Crystal	Symmetry	Case	Functional	Remark	Result
Co8Pt	I4/mmm	-	hybrid DFT (HSE06)	-	total magnetic moment per atom 1.75 μB/atom
PbO2	Pnnm	(010) surface plane, film thickness 12.5 Å	HSEsol+SOC	-	VBM depth below vacuum 8.60 eV
YScO4	Cm	(010) surface, 3.5 Å film	hybrid DFT (HSE06)	-	calculated bandgap energy 4.19 eV
SrYAl4	F-43m	neutral aluminum-site vacancy, supercell size: 24 atoms, reference: pure elements	PET-OMAD-S (machine-learned potential)	-	formation energy E_f 1.63 eV
Ga6NP2As3	Pm	indium on the gallium site (site 6 of 6), 1/12 substitution	MACE-MPA-0 (machine-learned potential)	-	substitution energy E_sub 0.71 eV
NaBiW2O8	C2/m	-	DFT (PBEsol)	-	average volume per atom 13.2 Å³/atom
PtBi2	P-3m1	-	hybrid DFT (HSE06)	-	mean density of states in a window of roughly ±0.4 eV centred on EF 0.477 states/eV per atom
MnPd6In	P4/mmm	neutral antisite palladium on the indium sublattice, supercell size: 32 atoms, reference: pure elements	vdW-DF	doubtful: it includes the strain energy of another functional's geometry	formation energy E_f 1.03 eV
LaScAgGa	F-43m	(110) surface, 12.6 Å film	DFT (PBEsol)	-	surface energy γ 0.96 J/m^2
triclinic CuWO4	-	(110) surface plane, film thickness 3.4 Å	DFT (r2SCAN)	not the ground state	VBM depth below vacuum 7.43 eV
ordered Hg0.8Zn0.2Se0.4Te0.6	Imm2	(100) surface plane, film thickness 8.9 Å	PBEsol+D3	doubtful: it includes the strain energy of another functional's geometry	surface energy γ 0.42 J/m^2
Mg2SiO4	Fd-3m	Cd substituting for Si, 25% Cd	DFT (PBEsol)	-	net magnetic moment of the simulation cell (spin only) 2 Bohr magnetons; maximum local spin moment 0.385 Bohr magnetons